Simulation summary

Calculations on AlLiB₂ (R3̄m) with DFT (r2SCAN) yield a density ρ of 2.11 g cm⁻³, a cohesive energy of the solid of 4.54 eV per atom and a total density of states (TDOS) at E_F of 0.216 per eV per atom.
Calculations on CaO (P6₃/mmc) with DFT (r2SCAN) yield a density ρ of 3.39 g cm⁻³ and a cohesive energy of the solid of 5.54 eV per atom. In experiments on CaO (cubic, Fm-3m), the cohesive energy is 5.5 eV per atom (atomization enthalpy at 298 K, thermochemical cycle). In experiments on CaO (lime, Fm-3m), the density is 3.346 g/cm³ (from cell volume).
Calculations on LiMnN (P4/nmm) with DFT (r2SCAN) yield a density ρ of 4.13 g cm⁻³, a decomposition energy (negative if stable) of 51 meV atom⁻¹ and a cohesive energy of the solid of 3.74 eV per atom.
With r2SCAN+D4, we obtain for AlAsO₃ (P3̄1m) a density ρ of 3.22 g cm⁻³ and a decomposition energy (negative if stable) of 22 meV atom⁻¹.
Calculations on TaCa₂Na₃O₆ (Fddd) with DFT (r2SCAN) yield a density ρ of 4.65 g cm⁻³, a decomposition energy (negative if stable) of -17 meV atom⁻¹ and a cohesive energy of the solid of 5.47 eV per atom.
Calculations on ThIrPt2 (P4/mmm) with DFT (r2SCAN) yield a density ρ of 18.47 g cm⁻³, a cohesive energy of the solid of 7.05 eV per atom and a total density of states (TDOS) at E_F of 0.643 per eV per atom.
Calculations on NaHg (Cmcm) with DFT (r2SCAN) yield a density ρ of 7.45 g cm⁻³, a decomposition energy (negative if stable) of -26 meV atom⁻¹ and a total density of states (TDOS) at E_F of 0.37 per eV per atom.
With r2SCAN+D4, we obtain for AcAsTe (P2₁/m) a density ρ of 7.49 g cm⁻³ and a decomposition energy (negative if stable) of 10 meV atom⁻¹.
Calculations on Al₂MgSe₄ (R3̄m) with DFT (r2SCAN) yield a density ρ of 3.79 g cm⁻³, a decomposition energy (negative if stable) of 29 meV atom⁻¹ and a cohesive energy of the solid of 3.85 eV per atom.
With r2SCAN+rVV10, we obtain for ZnCsAs (Cmce) a density ρ of 4.75 g cm⁻³ and a cohesive energy of the solid of 2.41 eV per atom.
Calculations on Sc₂Se₃ (P3m1) with DFT (r2SCAN) yield a density ρ of 4.38 g cm⁻³, a decomposition energy (negative if stable) of 42 meV atom⁻¹ and a cohesive energy of the solid of 5.06 eV per atom. Measurements on Sc2Se3 (Fddd) find a cohesive energy of 4.91 eV per atom (heats of formation). Measurements on Sc2Se3 (Sc2S3 type, orthorhombic, Fddd) find a density of 4.55 g/cm³ (298 K).
Calculations on MoZnTeO₆ (P2₁2₁2) with DFT (r2SCAN) yield a density ρ of 5.37 g cm⁻³, a decomposition energy (negative if stable) of 4 meV atom⁻¹ and a cohesive energy of the solid of 4.61 eV per atom. Experiment gives it a density of 5.412 g/cm³ (orthorhombic, from X-ray cell).
With DFT (r2SCAN), we obtain for La₂CaB₁₀O₁₉ (C2) a density ρ of 3.66 g cm⁻³, a decomposition energy (negative if stable) of -12 meV atom⁻¹ and a cohesive energy of the solid of 6.86 eV per atom. Experimentally, it has a density of 3.665 g/cm³ (single crystal).
With r2SCAN+D4, we obtain for ordered W₀.₅Mo₀.₅Se₂ (Pmm2) a density ρ of 7.22 g cm⁻³.
Calculations on CdCu₂B₂O₆ (P2₁/c) with DFT (r2SCAN) yield a density ρ of 4.88 g cm⁻³, a decomposition energy (negative if stable) of 31 meV atom⁻¹ and a cohesive energy of the solid of 5.17 eV per atom.
Calculations on CsRbB₂F₈ (R3̄m) with DFT (r2SCAN) yield a density ρ of 3.24 g cm⁻³, a decomposition energy (negative if stable) of 4 meV atom⁻¹ and a cohesive energy of the solid of 4.99 eV per atom.
Calculations on SrLiH₂F (P3̄m1) with DFT (r2SCAN) yield a density ρ of 3.48 g cm⁻³, a decomposition energy (negative if stable) of 28 meV atom⁻¹ and a cohesive energy of the solid of 3.43 eV per atom.
With DFT (r2SCAN), we obtain for SrCs₂GeO₄ (Pmn2₁) a density ρ of 4.55 g cm⁻³ and a cohesive energy of the solid of 4.46 eV per atom.
With DFT (r2SCAN), we obtain for RuMgGe (P4/nmm) a density ρ of 6.36 g cm⁻³, a cohesive energy of the solid of 4.33 eV per atom and a total density of states (TDOS) at E_F of 0.307 per eV per atom.
With r2SCAN+rVV10, we obtain for Tl₅Te₂I (I4/mcm) a density ρ of 8.43 g cm⁻³, a decomposition energy (negative if stable) of -18 meV atom⁻¹ and a cohesive energy of the solid of 2.71 eV per atom.
With DFT (r2SCAN), we obtain for NbRbO₃ (Pbcm) a density ρ of 4.08 g cm⁻³, a decomposition energy (negative if stable) of 105 meV atom⁻¹ and a cohesive energy of the solid of 5.76 eV per atom.
With DFT (r2SCAN), we obtain for WMgP₂ (P6₃/mmc) a density ρ of 6.90 g cm⁻³, a decomposition energy (negative if stable) of 16 meV atom⁻¹ and a cohesive energy of the solid of 4.68 eV per atom.
Calculations on GaLiF₄ (Cmmm) (treated as non-magnetic) with DFT (r2SCAN) yield a density ρ of 4.06 g cm⁻³ and a cohesive energy of the solid of 4.33 eV per atom.
Calculations on ZrCs₄Te₃Se (Pnma) with r2SCAN+rVV10 yield a density ρ of 4.22 g cm⁻³, a decomposition energy (negative if stable) of -10 meV atom⁻¹ and a cohesive energy of the solid of 3.51 eV per atom.